crystal  space group  case  method  result
Sr2Pd4Sb3  Cmce  -  DFT-r2SCAN  imaginary part of the interband dielectric function at 3 eV 10; imaginary part of the interband dielectric function at 5 eV 7.1
triclinic Dy1 P1 S3 Se1  P1̄  -  r²SCAN+rVV10  electron effective mass 0.96 mₑ
monoclinic Co1 Na3 O8 Pd3  C2/m  -  r²SCAN+U shifted to the HSE06 gap  theoretical onset energy in excess of the band gap E_g 0.17 eV; photon energy at which the direct absorption coefficient reaches 10 μm⁻¹ 2.28 eV; direct-transition absorption coefficient α(589 nm) 7.9 per μm; ideal solar conversion efficiency of a 0.5 micron thick PV cell without phonon-assisted absorption 24.7 %
orthorhombic Fe1 Nb1 Ni1 Ru1  Pmmm  99Ru Mössbauer spectrum  DFT-r2SCAN  Ru Mössbauer shift δ (w.r.t. Ru metal) 0.03 mm/s; Ru quadrupole interaction eQV_zz -0.47 mm/s; electric field gradient V_zz at Ru -6.11 ×10²¹ V/m²; electric field gradient asymmetry η at the ruthenium nucleus 0.17
HfRuSn  Pnma  99Ru Mössbauer spectrum  DFT-r2SCAN  Ru Mössbauer shift δ (w.r.t. Ru metal) -0.42 mm/s; Ru quadrupole interaction eQV_zz -0.58 mm/s; electric field gradient V_zz at Ru -7.53 ×10²¹ V/m²; electric field gradient asymmetry η at the ruthenium nucleus 0.75
tetragonal Al2 O9 Sr4 Tl1  I4/mmm  -  DFT-r2SCAN  unscreened free-electron (Drude) plasma energy 1.79 eV; minimum Drude plasma frequency over polarization directions 0.05 eV; lowest volume plasmon energy E_p 1.18 eV; transparency window width above the plasmon energy 0.67 eV; solar absorptance α_s (opaque) 84 %; luminous transmittance T_lum for a 10 nm thin film 89 %
monoclinic Cl7 Ga2 O1 Sb1  P2₁/m  -  r²SCAN+rVV10  Bader volume averaged over Ga sites 10.3 Å^3; Bader volume averaged over Sb sites 21.7 Å^3; Bader volume averaged over O sites 15.0 Å^3; Bader volume averaged over Cl sites 32.3 Å^3
rhombohedral Br6 Ca1 Mg1 Tl2  R3̄  -  r²SCAN+rVV10 shifted to the HSE06 gap  photon energy at which the direct absorption coefficient reaches 1 μm⁻¹ 4.77 eV; theoretical onset energy in excess of the band gap E_g 0.08 eV; photon energy at which the direct absorption coefficient reaches 10 μm⁻¹ 4.99 eV; direct-transition absorption coefficient α(589 nm) 0.00 per μm; ideal solar conversion efficiency of a 0.5 micron thick PV cell without phonon-assisted absorption 0.0 %
BiAlO3  Pcca  -  DFT-r2SCAN  O 2p electron count per atom (filled states) 5.1; normalized first moment of the occupied O 2p projected density of states about the VBM -2.82 eV
monoclinic Al3 C3 Mo2 V4  C2/c  -  DFT-r2SCAN  free-carrier plasma frequency 3.74 eV; rms band velocity at the Fermi level 3.82 ×10⁵ m/s; ρλ 13.9 ×10⁻¹⁶ Ω m²; smallest principal plasma frequency 2.39 eV; largest principal plasma frequency 4.26 eV; product of bulk resistivity and mean free path (ρ_0λ) along the optimal axis 11.0 ×10⁻¹⁶ Ω m²
cubic Al1 Fe1 Ru1 Ti1  F4̄3m  -  DFT-r2SCAN  volume 13.4 Å³/atom
orthorhombic K1 Mn1 S3 Th1  Cmcm  -  r²SCAN+rVV10  ΔH_f -1.68 eV atom⁻¹